DFT results

La4Se3SCl4 [Pm] / M08-HX / calculated bandgap energy 4.39 eV
Si2SO3 [C2] / r2SCAN+D3(BJ)-ATM / calculated bandgap energy 5.43 eV
rock-salt LaAs / SCAN / calculated bandgap energy 0.00 eV
Ta<sub>5</sub>Mo [No. 65] / PBEsol+DMFT / calculated bandgap energy 0.00 eV
CaRhGa<sub>3</sub> [No. 107] / DFT-HSE06 / calculated bandgap energy 0.00 eV
CdIrNiPb [No. 216] / DFT (LDA) / calculated bandgap energy 0.00 eV
Pb<sub>3</sub>SnS<sub>4</sub> [No. 166], under biaxial strain of -1.2% in the (0001) plane / DFT (LDA) / calculated bandgap energy 0.00 eV
Si2SSe3 [C2], on the lattice of Ge2SSe3 / PBEsol0 / calculated bandgap energy 4.04 eV